r²SCAN+rVV10 with HSE06 band edges predicts that a vanadium ditelluride contact to monolayer zirconium disulfide (remark: this method failed a lab check: a barrier's change between two contacts, against spectra) has an electron barrier of 0.281 eV and a hole barrier of 1.71 eV.

r²SCAN+rVV10 with HSE06 band edges gives P6_3/mmc trititanium aluminide (0001) deposited on P-3m1 Ho2O2Se(0001), fit 2 (remark: this method failed a lab check: a barrier's change between two metals on one substrate; 4f levels left out) an electron barrier of 0.553 eV and a hole barrier of 2.41 eV.

r²SCAN+rVV10 with HSE06 band edges gives Pm-3m LaPb3(110) deposited on P6_3mc aluminum nitride (11-20) (remark: this method failed a lab check: a barrier's change between two metals on one substrate) an electron barrier of 2.53 eV and a hole barrier of 3.11 eV.

r²SCAN+rVV10 with HSE06 band edges gives Pm-3m HfRu(110) deposited on Ibam Ba2ZnAs2(010) (remark: this method failed a lab check: a barrier's change between two metals on one substrate) an electron barrier of 0.0437 eV and a hole barrier of 1.07 eV.

r²SCAN+rVV10 with HSE06 band edges predicts that a tantalum nitride (110) contact to monolayer platinum disulfide (remark: the sheet didn't stay whole; this method failed a lab check: a barrier's change between two contacts, against spectra) has an electron barrier of 1.77 eV and a hole barrier of 0.879 eV.

r²SCAN+rVV10 with HSE06 band edges predicts that P6_3/m Nb3Se4(10-10) deposited on P4/nmm Ba2OTe(001) (remark: this method failed a lab check: a barrier's change between two metals on one substrate) has an electron barrier of 0.502 eV and a hole barrier of 1.91 eV.

r²SCAN+rVV10 with HSE06 band edges predicts that Pm-3n Nb3Te(100) on Pca21 ZrO2(100), fit 2 (remark: this method failed a lab check: a barrier's change between two metals on one substrate) has an electron barrier of 0.902 eV and a hole barrier of 4.60 eV.

r²SCAN+rVV10 with HSE06 band edges predicts that P6/mmm zirconium diboride (10-11) deposited on I-43d thorium(IV) phosphide (110) (remark: this method failed a lab check: a barrier's change between two metals on one substrate) has an electron barrier of -0.250 eV and a hole barrier of 0.797 eV.

r²SCAN+rVV10 with HSE06 band edges predicts that Fm-3m platinum(110) deposited on P4_2/mnm RuIn3(101) (remark: this method failed a lab check: a barrier's change between two metals on one substrate) has an electron barrier of 0.251 eV and a hole barrier of 0.308 eV.

r²SCAN+rVV10 with HSE06 band edges predicts that P-62m palladium silicide (10-10) deposited on P6_3/mmc SrCuAs(10-10) (remark: this method failed a lab check: a barrier's change between two metals on one substrate) has an electron barrier of 0.632 eV and a hole barrier of -0.108 eV.

r²SCAN+rVV10 with HSE06 band edges predicts that Fm-3m vanadium nitride (100) deposited on P-3m1 GST(0001) (remark: this method failed a lab check: a barrier's change between two metals on one substrate) has an electron barrier of -0.171 eV and a hole barrier of 0.504 eV.

r²SCAN with HSE06 band edges predicts that IrGe deposited on aluminum arsenide (001) (remark: this method failed a lab check: a barrier's change between two contacts on one III–V crystal; this method failed a lab check: a barrier's change between two nitrides or other such compounds on Si or Ge) has an electron barrier of 0.994 eV and a hole barrier of 0.999 eV.

r²SCAN with HSE06 band edges gives V on Ge(111) an electron barrier of 0.678 eV and a hole barrier of -0.0249 eV.

r²SCAN+rVV10 with HSE06 band edges predicts that Fm-3m platinum(100) deposited on I-4 zinc aluminum telluride (100) (remark: this method failed a lab check: a barrier's change between two metals on one substrate) has an electron barrier of 1.56 eV and a hole barrier of 0.640 eV.

r²SCAN+rVV10 with HSE06 band edges gives P6_3/mmc titanium(0001) deposited on R-3m cesium dichloroiodide (01-12) (remark: this method failed a lab check: a barrier's change between two metals on one substrate) an electron barrier of 1.92 eV and a hole barrier of 1.28 eV.

r²SCAN+rVV10 with HSE06 band edges gives I41/amd WB(112) on Fdd2 PdF4(010) (remark: this method failed a lab check: a barrier's change between two metals on one substrate) an electron barrier of 1.15 eV and a hole barrier of 1.80 eV.

r²SCAN with HSE06 band edges gives Ni3Ge deposited on silicon(110) an electron barrier of 0.591 eV and a hole barrier of 0.528 eV.

r²SCAN+rVV10 with HSE06 band edges gives monolayer MoTe2 on PtTe2 (remark: this method failed a lab check: a barrier's change between two contacts, against spectra) an electron barrier of 0.577 eV and a hole barrier of 0.799 eV.

r²SCAN+rVV10 with HSE06 band edges predicts that Fm-3m silver(100) deposited on Pmn2_1 Te2SO7(010) (remark: this method failed a lab check: a barrier's change between two metals on one substrate) has an electron barrier of 0.363 eV and a hole barrier of 4.46 eV.

r²SCAN+rVV10 with HSE06 band edges predicts that C2 Ni5Ge3(001) deposited on Pmc2_1 InGaN2(010) [wurtzite (10-10)] (remark: this method failed a lab check: a barrier's change between two metals on one substrate) has an electron barrier of 0.192 eV and a hole barrier of 1.40 eV.

r²SCAN+rVV10 with HSE06 band edges gives R-3m PdCoO2(01-12) deposited on P2_1/c hafnium oxide (11-1) (remark: this method failed a lab check: a barrier's change between two metals on one substrate) an electron barrier of 2.74 eV and a hole barrier of 2.92 eV.

r²SCAN with HSE06 band edges gives tin deposited on cadmium telluride (110) (remark: this method failed a lab check: a barrier's change between two contacts on one III–V crystal; this method failed a lab check: a barrier's change between two nitrides or other such compounds on Si or Ge) an electron barrier of 0.317 eV and a hole barrier of 0.926 eV. Experiment gives the interface of Sn with CdTe a conduction band offset of 0.26 eV (in size, (111) face, alpha-Sn on CdTe(111), photoemission) and a valence band offset of 1.1 eV (Sn's edge is the higher, (111) face, alpha-Sn on CdTe(111), photoemission).

r²SCAN+rVV10 with HSE06 band edges predicts that Pm-3m AuZn(110) deposited on I-42d silver indium telluride (110) (remark: this method failed a lab check: a barrier's change between two metals on one substrate) has an electron barrier of 0.171 eV and a hole barrier of 0.626 eV.

r²SCAN+rVV10 with HSE06 band edges predicts that Fm-3m Rh(110) on F-43m GaP(110) (remark: this method failed a lab check: a barrier's change between two metals on one substrate) has an electron barrier of 1.25 eV and a hole barrier of 0.958 eV.